Computed values

[PET-MAD-S 1.6+D3(BJ) (machine-learned potential)] ordered Mg0.625Zn0.375Se0.75Te0.25 [P1], P1 order with 50% unlike pairs: total energy with respect to the P1 configuration with 58% unlike-atom pairs = 12.93 meV atom⁻¹